wurtzite Al0.75Sc0.25N with B on 8.33% of the cation sites, (0001) film at -2% biaxial strain, one quasi-random Al32Sc12B4N48 cell / r2SCAN+rVV10 (remark: this method missed its lab check) / basal-plane high-frequency permittivity ε∞,11, 3 ∥ c 4.89 / high-frequency dielectric constant parallel to the c axis 5.08
bare C54-phase TiSi₂(001), surface Ti atom (bonded to 8 Si, and to N of the adsorbate; 0.1 Å above the adsorbate-free surface's top heavy atom; one of 2 alike) beside intact adsorbed Hf(NMe2)4, areal coverage of 0.64 per square nanometer / PBEsol ΔSCF on r2SCAN+rVV10 geometries (remark: its lab check passed, but had no case like this; the thin slab distorts; the surface is metastable, as it has a lower form) / EB(Ti 2p3/2) − EB(substrate Ti 2p3/2) 0.77 eV
CH2C(O)N adsorbed on Cu(111) / RPBE//rev-vdW-DF2 (remark: the same calculation in rev-vdW-DF2 missed its lab check) / formation energy with CH₄(g), NH₃(g), H₂O(g) and H₂(g) as reference species 5.63 eV
bare Pt(111), reaction [C2H4O]H* + MoO2Cl2 → [C2H4O]MoO2Cl* + HCl at a full inhibitor layer of ethanol (bound by EtOH → C2H5O* + ½ H2; 4.2 per nm²), 1.67 nm² cell / rev-vdW-DF2//r2SCAN+rVV10 (remark: not checked against measurements; the reference layer relaxed to a lower form; the separated products may be too high) / net reaction energy with reactants and products at infinite separation -0.04 eV
two-atom system of uncharged C and Ca in free space, lowest electronic state identified / scalar-relativistic r2SCAN / energy gap between the two lowest electronic configurations found at 1.6 Å 0.02 eV / energy gap between the two lowest electronic configurations found at 1.8 Å 0.15 eV / energy gap between the two lowest electronic configurations found at 2 Å 0.54 eV
gas-phase ion-pair dissociation e⁻ + NiHCl → NiCl⁺ + H⁻ + e⁻ / ωB97M-V//ωB97X-D3(BJ) (remark: not checked against measurements) / minimum energy thermochemically required for the reaction at 0 K 10.80 eV
free-standing Hf₀.₅Zr₀.₅O₂ slab (parent phase: polar orthorhombic Pca21, orientation: (111), cation layers: 4), polar c axis, layer-by-layer Hf/Zr ordering, no adsorbates / HSE06 on r2SCAN+rVV10 geometries (remark: this method missed its lab check; the k-mesh can miss a band edge) / ionization energy from the bulk VBM at the positive polar surface 7.21 eV / bulk-referenced IP on the negative side of the polarization 8.82 eV
pristine Rh(111), Cl atom (in Cl3Hf; bonded to Hf) of the adsorbed product of the step HfCl4 → HfCl3* + Cl*, areal coverage of 1.01 per square nanometer / r2SCAN on r2SCAN+rVV10 geometries (remark: the product may have lower forms) / initial-state Bader charge of Cl (no core hole) -0.62 e / Cl Bader charge (core-hole state, incl. hole charge) 0.04 e / adsorbate Bader electron gain in the core-hole state (overstates charge transfer) 0.67
amorphous Ru₆₅P₃₅ (a-Ru₆₅P₃₅), quenched from the melt / DFT-PBEsol (remark: a learned potential made the glass) / volumetric mass density 9.38 g/cc
overlayer of Al₂O₃ on (001)-oriented In₀.₅Ga₀.₅As terminated by cations, O atom (bonded to 2 Al at 1.73 to 1.83 Å with an angle of 131°; 4.6 Å from the defect's centre; 2.7 Å into the amorphous Al2O3 from the interface) at an As vacancy (charge +3; 1.9 Å into the In0.5Ga0.5As from the interface) in a stack / r2SCAN ΔSCF on HSE06 geometries (remark: atoms' shifts narrowly missed their lab check; one small model of the interface; the alloy is an ordered stand-in; includes a wider rearrangement of the stack; a bond of the stack has broken; not converged with the cell's size) / O 1s chemical shift relative to the same atom in the absence of the defect 0.63 eV
Ni substituting for Cu at the (101)[010] symmetric tilt grain boundary in θ-CuAl2, 1.08 solute atoms per nm² / r2SCAN + Landauer transport (remark: this method missed its lab check on pure metals' clean boundaries; a lower structure of the clean boundary exists; may not be converged) / change in specific resistance relative to the clean grain boundary 0.019 fΩ m² / specific resistance 0.688 fΩ m² / average probability of electron reflection 40.2 % / area-normalized Landauer conductance 0.5840 ×10¹⁵ S/m²
Cl adsorbed on clean NiAl(110), coverage 17.3 nm⁻², cell area 0.92 nm² / r2SCAN+rVV10 (remark: a rebuilt layer, which a real surface needn't reach; this method missed its lab check on level shifts) / electronic work function 6.42 eV / work function change relative to the unmodified surface 1.54 eV
HfO₂ (amorphous), reaction Hf-O + HCl → Hf-Cl + H-O of one molecule with one Hf-O bond, product state at one 2.21 Å bond chosen for a low-energy transition state, attacked Hf bonded to 7 O, leaving O bonded to 3 Hf at 93° and 122° to that bond / r2SCAN+rVV10 (remark: a learned potential made the glass; other bonds change too; the molecule falls apart with no barrier; the attacked bond doesn't fully break) / net charge on the attacked Hf by Bader partitioning 2.64 e / Bader charge on the leaving O atom -1.36 e / Bader effective charge of the Cl atom originating from the molecule -0.70 e / Bader effective charge of the H atom that undergoes transfer 0.61 e
SiClI3 adsorbed on Si-terminated ZrSi2(021) (axes c < a < b) / r2SCAN+rVV10//rev-vdW-DF2 (remark: the same calculation in rev-vdW-DF2 missed its lab check on binding energies; some starts fell apart, so it may be short-lived) / adsorption free energy in the harmonic approximation at 200 °C and 10 Pa 0.60 eV / adsorption free energy in the harmonic approximation at 300 °C and 10 Pa 0.85 eV / adsorption free energy in the harmonic approximation at 400 °C and 10 Pa 1.10 eV
non-crystalline In–Ga–Zn oxide with [In]:[Ga]:[Zn] = 2:1:1, O atom (bonded to 1 In, 1 Ga and 2 Zn; 2.80 Å from the defect) at an O vacancy holding one H (charge -1; as H on metal; the missing O was bonded to 2 In and 1 Ga; nearest metals In at 1.9 Å, Ga at 2.1 Å, In at 2.3 Å, Zn at 2.7 Å and Zn at 3.2 Å) / LAK on r2SCAN geometries (remark: such values missed their lab check; a learned potential made the glass; it may ionize in a larger cell; metals trap two of the electrons, and in HSE06 such forms are almost never as stable as charge +1; the sign means little, as η is near 1) / ¹⁷O quadrupolar coupling constant C_Q -0.99 MHz
amorphous In-Ga-Zn oxide (In:Ga:Zn = 4:2:3), O atom (bonded to 2 In, 1 Ga and 1 Zn at 1.93 to 2.18 Å), defect-free, quenched sample 1 / HSE06 on r2SCAN geometries (remark: such values missed their lab check; a learned potential made the glass) / ¹⁷O quadrupolar coupling constant C_Q 2.82 MHz